{"compound": "PdAu3In", "space_group": "C2/c", "method": "r2SCAN", "density of states within about 0.4 eV of the Fermi level [states/eV per atom]": 0.277}
{"compound": "InCu3Au4Sn4", "space_group": "C2/m", "system": "(100) surface, 19.9 Å film", "method": "HISS", "work function [eV]": 4.67}